Calculated properties

LAK on r2SCAN geometries gives an In atom (bonded to 5 O; 2.55 Å from the defect) at interstitial H (charge -1; as a hydroxyl; nearest metals In at 2.6 Å, Zn at 2.6 Å, In at 2.6 Å, In at 2.9 Å and Zn at 2.9 Å) in amorphous ternary oxide containing indium and zinc in a mole ratio of 1 to 1 (remark: such values missed their lab check, which had only other elements; a learned potential made the glass; metals trap two of the electrons, and in HSE06 such forms are almost never as stable as charge +1; includes a lasting rearrangement of the glass) a quadrupole coupling constant C_Q of ¹¹⁵In of 275 MHz.
HISS predicts that nickel substituting for aluminum (NiAl) in rhombohedral perovskite lanthanum aluminium oxide (net magnetization 0 μB (q = +1), 1 μB (q = 0)) (remark: this method missed its lab check) has a trap level Et − Ev (0/+1) of 1.44 eV and a trap depth Ec − Et (0/+1) of 4.72 eV.
r2SCAN+rVV10 gives the etch step *PdF + *F → PdF2(g) (the Pd is an adatom, and takes F from the terrace) on Pd(111) with 1.0 F/nm² on the terrace (cell area 1.05 nm²) (remark: r2SCAN+rVV10's magnetism here may be an artefact; the saddle may be that of another motion) a Pd-F separation at the saddle point (bond formed in the reaction) of 2.93 angstrom, a Pd–F distance at the saddle point, shorter of two bonds broken by the reaction of 2.26 angstrom, a Pd-F distance at the transition state, a bond that the reaction breaks, longer of two of 2.43 angstrom and a lower bound for the TS imaginary mode (magnitude) of 81 cm^-1.
HSE06-D3(BJ)//r2SCAN+rVV10 gives the etch step (*Ge)2GeF2 + H2O(g) → (*Ge)GeF2(OH) + *GeH (H2O breaking the Ge-Ge back bond; once the site has reacted with 1 HF) on (111)-oriented germanium in which every top surface atom carries one H atom (in-plane cell area of 1.25 nm²) (remark: r2SCAN+rVV10 missed its lab check on barriers) an Ea (from the adsorbed state) of 1.62 eV, a transition state energy ETS referenced to the free reactants of 1.32 eV and a reverse barrier height of 1.03 eV.
HSE06+D3(BJ) predicts that a Mo vacancy near the interface of amorphous SiO2 on monolayer MoS2 (3.1 Å into the monolayer MoS2 from interface 2, at a site bonded to 6 S) (remark: one site in one model) has a total spin magnetic moment (q = -2) of 0.00 Bohr magnetons, a minimum S–S distance across the vacancy (q = -2) of 2.02 angstrom and a max. Hirshfeld spin per atom (Mo, q = -2) of 0.17 Bohr magnetons.
HSE06 on r2SCAN geometries gives an O atom (bonded to 1 In and 3 Zn; 3.14 Å from the defect) at an O vacancy with one H 2.4 Å away (charge -1; as H on metal; the missing O was bonded to 1 In and 3 Zn; the metals nearest to the vacant site are In at 1.7 Å, Zn at 1.8 Å, Zn at 2.0 Å, Zn at 2.3 Å and In at 3.3 Å) in amorphous ternary oxide containing indium and zinc in a mole ratio of 1 to 3 (remark: such values missed their lab check; a learned potential made the glass; it may ionize in a larger cell; metals trap two of the electrons, and in HSE06 such forms are almost never as stable as charge +1) a NQCC C_Q for ¹⁷O of -2.47 MHz.
r2SCAN meta-GGA predicts that Bi on Al's site in InAlP2 (P-4m2) has a net atomic charge of Bi from Bader analysis, defect charge state +2 of 0.83 e, a net atomic charge of Bi from Bader analysis, defect charge state +1 of 0.85 e and a net atomic charge of Bi from Bader analysis, defect charge state 0 of 0.87 e.
transition-state theory on r2SCAN+rVV10 gives the etch step CF3I(g) → CF3 (on 1 O) + I (on 3 In) (CF3I breaking its C-I bond) on bixbyite-structured In2O3 (111) surface without adsorbates (in-plane cell area of 1.78 nm²) (remark: not checked against measurements) a log₁₀ of the barrier-crossing rate (s⁻¹ per free site) from the gas phase at 250 °C and 1 Torr of -3.7, a log₁₀ of the barrier-crossing rate (s⁻¹ per free site) from the gas phase at 600 °C and 1 Torr of -1.5, a log base 10 of the per-second reaction rate constant of the adsorbed species at 25 °C of -9.6, a log base 10 of the per-second reaction rate constant of the adsorbed species at 250 °C of 0.0 and a log base 10 of the per-second reaction rate constant of the adsorbed species at 600 °C of 5.0.
HISS gives V_Ga near the SiO2/GaN interface on the polar faces of GaN (GaN (0001) Ga-face against SiO2, interface 1, 5.9 Å into GaN, site bonded to 4 N) (remark: one site in one model; not converged with the cell's size; an unsure charge correction; the same calculation in HSE06 missed its lab check) a disproportionation energy U_eff for 2 D^q → D^(q+1) + D^(q−1), q = -1 of 0.50 eV and a disproportionation energy U_eff for 2 D^q → D^(q+1) + D^(q−1), q = -2 of 0.44 eV.
r2SCAN meta-GGA gives an O atom (bonded to 2 Ga and 1 Zn; to 2 Ga and 2 Zn without the defect; 2.81 Å from the defect) at an O vacancy holding one H (charge +1; as H on metal; the missing O was bonded to 1 Ga and 2 Zn; nearest metals Zn at 1.7 Å, Zn at 2.0 Å, Ga at 2.9 Å, Ga at 3.0 Å and Ga at 3.4 Å) in amorphous ternary oxide containing gallium and zinc in a mole ratio of 1 to 1 (remark: such values missed their lab check; a learned potential made the glass) a NQCC C_Q for ¹⁷O of -6.03 MHz and an asymmetry parameter of the nuclear quadrupole interaction of 0.43.
CCSD(T)//ωB97X-D3(BJ) gives the gas-phase ion-pair formation e⁻ + Mo(NtBu)(OH) → Mo(OH)⁻ + NtBu⁺ (rearranged) + e⁻ (remark: not checked against measurements; some of this molecule's thresholds have a large triples correction) a thermochemical onset at 0 K of 10.54 eV.
r2SCAN meta-GGA predicts that an ordered alloy with silver at a site fraction x = 1/16 on the ruthenium sublattice of elemental ruthenium (Ru) (P63/mmc) (cell formula Ru15Ag, SG P-6m2, charge 0, tensile axis [0001], other σij = 0) (remark: run without spin, though a magnetic state lies lower at the highest stress) has a deformation energy ΔE at 12.5% strain in tension of 226.7 meV per atom, a deformation energy ΔE at 15% strain in tension of 290.5 meV per atom, a deformation energy ΔE at 17.5% strain in tension of 353.8 meV per atom and a deformation energy ΔE at 20% strain in tension of 415.3 meV per atom.